First-principles data

crystal  space group  system  experiment  theory  remark  result
IrPd2NiSi2  #156  (11-20) face, 5.9 Å film  -  r2SCAN  -  work function 4.82 eV
Mn2NiSi  #119  (100) face, 5.4 Å film  -  PW91  -  net magnetic moment 1.36 μB per atom
willemite-II silicon nitride  #220  In_Si center, 1 in 12  -  PBEsol  doubtful: it includes the strain energy of another functional's geometry  substitution energy 4.78 eV
ZrTiN  #65  V_Ti⁰ center, 24-atom cell, from the pure elements  -  r2SCAN  doubtful: it includes the strain energy of another functional's geometry  formation energy 3.28 eV
ordered Si0.5Sn0.5  #25  (100) face, 14.9 Å film, hydrogen-capped  -  PET-OMat-S (machine-learned potential)  -  surface energy relative to the bulk and H2 molecules 0.128 J/m²
SnCuO2  Cm  sheet, 1 layer  -  r2SCAN+rVV10  -  calculated band gap 0.00 eV
spinel iron orthogermanate  -  -  -  r2SCAN  -  net magnetic moment 1.14 μB per atom
CuPt-type Ga0.5In0.5As  -  (11-20) face, 8.3 Å film  -  PBEsol  -  electron affinity 3.95 eV
magnesium telluride (MgTe)  #186  (10-10) face, 11.8 Å film  bulk MgTe (zincblende, F-43m): band gap 3.4 eV (direct, low temperature)  HSE06@PBE  -  calculated band gap 2.77 eV
TiTaNbC3  #44  (010) face, 6.7 Å film  -  PBE  -  density of states within about 0.2 eV of the Fermi level 0.268 states/eV per atom
rutile-type silica  -  V_Si⁰ center, 24-atom cell, Si-rich  -  PBEsol  -  formation energy 14.25 eV
WMo2C3  #8  (010) face, 8.7 Å film  -  PBEsol  -  surface energy 3.89 J/m²
gallium arsenide (GaAs)  -  (110) face, 8.0 Å film  surface energy 0.86 J/m² (zinc-blende, (110) face)  PET-OMAD-S+D3(BJ) (machine-learned potential)  -  surface energy 0.93 J/m²
1T-TiSe2  P-3m1  neutral Li interstitial, 27-atom cell, Ti-rich  -  SevenNet-l3i5 (machine-learned potential)  doubtful: it includes the strain energy of another functional's geometry  formation energy -1.47 eV
RbAuS  #63  (100) face, 6.6 Å film  -  PW91  doubtful: it includes the strain energy of another functional's geometry  surface energy 0.14 J/m²
Hf2Ti2NbC2N3  #44  -  -  LDA  doubtful: it includes the strain energy of another functional's geometry  energy of mixing from Hf2Ti2NbN5 and Hf2Ti2NbC5 in the Imm2 structure -51.14 meV/atom